DFT (r2SCAN) predicts that a Ga atom (bonded to 4 O; 3.63 Å from the defect) at an O vacancy (charge +2; the missing O was bonded to 3 In; nearest metals In at 2.2 Å, In at 2.9 Å, In at 3.0 Å, Zn at 3.1 Å and Ga at 3.6 Å) in a-InGaZnO (In:Ga:Zn = 2:1:2) (remark: not checked against measurements; a learned potential made the glass; without the cell's charged background, about 0.2 eV higher per unit of positive charge; with the core hole its sign may differ) has an initial-state Ga 1s binding-energy shift (relative to its element's mean in the defect-free film) of 0.23 eV and an initial-state Ga 1s binding-energy shift (relative to the same atom without the defect) of 0.12 eV.

DFT (r2SCAN) predicts that a Ga atom (neighbours O at 1.84, 1.93, 2.10, 2.15 and 2.26 Å; H at 1.68 Å; nearest metal Ga at 2.93 Å; 1.68 Å from the defect) at interstitial H (charge -1; as H on metal; nearest metals Ga at 1.7 Å, Ga at 2.0 Å, Ga at 2.2 Å, Ga at 2.7 Å and Ga at 2.9 Å) in amorphous Ga-Zn oxide (Ga:Zn = 5:1) (remark: not checked against measurements; a learned potential made the glass; usually not the lowest form at this charge; without the cell's charged background, about 0.2 eV higher per unit of positive charge; with the core hole its sign may differ) has an initial-state Ga 1s binding-energy shift (relative to its element's mean in the defect-free film) of -0.15 eV and an initial-state Ga 1s binding-energy shift (relative to the same atom without the defect) of -0.13 eV.

DFT (r2SCAN) gives a Ga atom (bonded to 5 O; 3.50 Å from the defect) at interstitial H (charge -1; as H on metal; nearest metals In at 1.9 Å, In at 2.0 Å, Zn at 2.5 Å, Ga at 2.7 Å and Zn at 3.1 Å) in a-InGaZnO (In:Ga:Zn = 2:2:1) (remark: not checked against measurements; a learned potential made the glass; usually not the lowest form at this charge; includes a lasting rearrangement of the glass; without the cell's charged background, about 0.2 eV higher per unit of positive charge; with the core hole its sign may differ) an initial-state Ga 1s binding-energy shift (relative to its element's mean in the defect-free film) of -0.07 eV and an initial-state Ga 1s binding-energy shift (relative to the same atom without the defect) of 0.09 eV.

DFT (r2SCAN) predicts that a Ga atom (bonded to 4 O; 2.96 Å from the defect) at interstitial H (charge -1; as a hydroxyl; nearest metals Ga at 2.5 Å, Ga at 2.6 Å, Zn at 2.6 Å, Ga at 2.8 Å and Zn at 2.9 Å) in amorphous InGaZnO4 cooled from the melt at 270 K/ps (remark: not checked against measurements; a learned potential made the glass; it may ionize in a larger cell; metals trap two of the electrons, and in HSE06 such forms are almost never as stable as charge +1; without the cell's charged background, about 0.2 eV higher per unit of positive charge; with the core hole its sign may differ) has an initial-state Ga 1s binding-energy shift (relative to its element's mean in the defect-free film) of 0.05 eV and an initial-state Ga 1s binding-energy shift (relative to the same atom without the defect) of 0.04 eV.

DFT (r2SCAN) gives a Ga atom (bonded to 4 O; 3.82 Å from the defect) at interstitial H (charge +1; as a hydroxyl; nearest metals Ga at 2.4 Å, In at 2.7 Å, In at 2.8 Å, Ga at 2.9 Å and Zn at 3.0 Å) in a-InGaZnO (In:Ga:Zn = 2:1:1) (remark: not checked against measurements; a learned potential made the glass; without the cell's charged background, about 0.2 eV higher per unit of positive charge; with the core hole its sign may differ) an initial-state Ga 1s binding-energy shift (relative to its element's mean in the defect-free film) of 0.04 eV and an initial-state Ga 1s binding-energy shift (relative to the same atom without the defect) of 0.04 eV.

DFT (r2SCAN) predicts that a Ga atom (bonded to 4 O; 3.93 Å from the defect) (the higher in shift of 2 such) at an O vacancy holding one H (charge +1; as H on metal; the missing O was bonded to 3 In and 1 Ga; nearest metals Ga at 2.1 Å, In at 2.2 Å, In at 2.3 Å, In at 2.6 Å and Zn at 3.6 Å) in amorphous In-Ga-Zn oxide (In:Ga:Zn = 3:2:1) (remark: not checked against measurements; a learned potential made the glass; without the cell's charged background, about 0.2 eV higher per unit of positive charge; with the core hole its sign may differ) has an initial-state Ga 1s binding-energy shift (relative to its element's mean in the defect-free film) of 0.19 eV and an initial-state Ga 1s binding-energy shift (relative to the same atom without the defect) of 0.13 eV.

DFT (r2SCAN) predicts that a Ga atom (with a share of the trapped electrons; neighbours O at 1.86, 1.99, 2.03 and 2.07 Å; nearest metal Ga at 2.61 Å; 1.84 Å from the defect) at an O vacancy (charge 0; the missing O was bonded to 3 Ga; nearest metals Ga at 1.6 Å, Ga at 1.8 Å, Ga at 2.4 Å, Zn at 2.7 Å and Ga at 3.5 Å) in a-InGaZnO (In:Ga:Zn = 1:2:1) (remark: not checked against measurements; a learned potential made the glass; with the core hole its sign may differ) has an initial-state Ga 1s binding-energy shift (relative to its element's mean in the defect-free film) of 0.15 eV and an initial-state Ga 1s binding-energy shift (relative to the same atom without the defect) of 0.35 eV.

DFT (r2SCAN) gives a Ga atom (bonded to 4 O; 3.94 Å from the defect) at an O vacancy (charge +2; the missing O was bonded to 1 In, 1 Ga and 1 Zn; nearest metals Zn at 1.7 Å, Ga at 2.0 Å, In at 2.3 Å, Ga at 2.6 Å and Ga at 2.8 Å) in a-InGaZnO (In:Ga:Zn = 1:3:2) (remark: not checked against measurements; a learned potential made the glass; without the cell's charged background, about 0.2 eV higher per unit of positive charge; with the core hole its sign may differ) an initial-state Ga 1s binding-energy shift (relative to its element's mean in the defect-free film) of 0.32 eV and an initial-state Ga 1s binding-energy shift (relative to the same atom without the defect) of 0.41 eV.

DFT (r2SCAN) predicts that a Ga atom (bonded to 4 O; 3.40 Å from the defect) at interstitial H (charge +1; as a hydroxyl; nearest metals Ga at 2.4 Å, Ga at 2.5 Å, Ga at 2.8 Å, Ga at 2.8 Å and In at 3.2 Å) in amorphous In-Ga-Zn oxide (In:Ga:Zn = 2:3:1) (remark: not checked against measurements; a learned potential made the glass; without the cell's charged background, about 0.2 eV higher per unit of positive charge; with the core hole its sign may differ) has an initial-state Ga 1s binding-energy shift (relative to its element's mean in the defect-free film) of 0.56 eV and an initial-state Ga 1s binding-energy shift (relative to the same atom without the defect) of 0.07 eV.

DFT (r2SCAN) predicts that a Ga atom (bonded to 4 O; to 5 O without the defect; 3.19 Å from the defect) at interstitial H (charge -1; as H on metal; nearest metals Ga at 1.7 Å, Ga at 1.8 Å, Ga at 2.6 Å, Ga at 3.2 Å and Ga at 3.4 Å) in amorphous Ga2O3 (remark: not checked against measurements; a learned potential made the glass; usually not the lowest form at this charge; without the cell's charged background, about 0.2 eV higher per unit of positive charge; with the core hole its sign may differ) has an initial-state Ga 1s binding-energy shift (relative to its element's mean in the defect-free film) of 0.04 eV and an initial-state Ga 1s binding-energy shift (relative to the same atom without the defect) of -0.06 eV.

DFT (r2SCAN) gives a Ga atom (bonded to 4 O; 3.50 Å from the defect) at an O vacancy holding two H (charge +2; as one H on metal and a hydroxyl; the missing O was bonded to 2 In and 1 Ga; nearest metals Ga at 1.8 Å, In at 2.2 Å, In at 2.4 Å, Ga at 3.4 Å and Zn at 3.5 Å) in a-InGaZnO (In:Ga:Zn = 3:1:2) (remark: not checked against measurements; a learned potential made the glass; without the cell's charged background, about 0.2 eV higher per unit of positive charge; with the core hole its sign may differ) an initial-state Ga 1s binding-energy shift (relative to its element's mean in the defect-free film) of 0.31 eV and an initial-state Ga 1s binding-energy shift (relative to the same atom without the defect) of 0.14 eV.

DFT (r2SCAN) predicts that a Ga atom (bonded to 4 O; 3.85 Å from the defect) at interstitial H (charge -1; as H on metal; nearest metals Ga at 1.8 Å, In at 2.0 Å, In at 2.7 Å, In at 3.1 Å and In at 3.4 Å) in amorphous InGaO_x (In/Ga = 1/1) (remark: not checked against measurements; a learned potential made the glass; usually not the lowest form at this charge; includes a lasting rearrangement of the glass; without the cell's charged background, about 0.2 eV higher per unit of positive charge; with the core hole its sign may differ) has an initial-state Ga 1s binding-energy shift (relative to its element's mean in the defect-free film) of 0.03 eV and an initial-state Ga 1s binding-energy shift (relative to the same atom without the defect) of 0.04 eV.